[PBE0-D3(BJ)/SMD//B3LYP-D4] aqueous cleavage of the Si-O bond of Si(OPO(OH)2)(OSiH3)2-OSiH3 (a cluster model of SiO2) by HF2⁻, associative attack at 1 molar etchant, with 3 more water molecules included explicitly (remark: this method missed its lab check): ΔG of the reactant complex vs. separated reactants (25 °C) = -22.8 kJ/mol, free energy of TS1 (Si–F formation with H transfer) relative to the isolated reactants at 25 °C = 12.5 kJ/mol, ΔG(INT1, adduct) at 25 °C relative to separated reactants = 2.0 kJ/mol, G(TS2, 2 H transfers) − G(separated reactants) at 25 °C = 5.8 kJ/mol, relative Gibbs energy of the adduct INT2 (25 °C, separated reactants as zero) = 5.8 kJ/mol, relative Gibbs energy of TS3 (Si-O scission, 25 °C, separated reactants = 0) = 10.1 kJ/mol